Simulation summary

r2SCAN run on ZrCoNi4 [No. 216] finished: 4d-projected electron count per Zr site in the occupied bands = 3.3, mean energy of the filled zirconium 4d states measured from the Fermi level = -2.77 eV, 3d-projected electron count per Co site in the occupied bands = 7.7, mean energy of the filled cobalt 3d states measured from the Fermi level = -2.13 eV, 3d-projected electron count per Ni site in the occupied bands = 8.8, mean energy of the filled nickel 3d states measured from the Fermi level = -2.11 eV